formula, space group, theory, volume [Å³ per atom]
Cd₄Ta₂O₉, P3̄c1, r2SCAN, 13
LaNb₃O₉, C2/m, PBEsol, 12
Sr3In4Ga2As6, C2/m, r2SCAN, 27
TiRe₅N₃, P6₃mc, r2SCAN, 11
BaSc15C10, Im-3m, r2SCAN, 17
TiW₇, P4/mmm, r2SCAN, 16
V5B6, Pmma, r2SCAN, 9
Ti₆SiS₁₄, R3̄, HSE06+D3, 20
Cu3Al4SbSe6, R3, r2SCAN, 23
CoSn₃, Cmmm, r2SCAN, 22
HfS, P6₃/mmc, r2SCAN, 17
TaNbC, Pnma, PBEsol, 14